Computed values

Within HSE06, the point defect $\mathrm{W_{Al}}$ in wurtzite AlN (charge 0, spin 3/2, about Cs symmetry, nucleus: Al with 4 N at 1.87 to 1.90 Å, 3.18 Å from the atom with the most spin, mean of 2 alike) (remark: the ground state is unsure; the isotropic part lacks core polarization) is found to have an isotropic component of the aluminum-27 hyperfine interaction of 12.3 MHz and a ²⁷Al anisotropic hyperfine constant b (A∥ = a + 2b) of 0.90 MHz.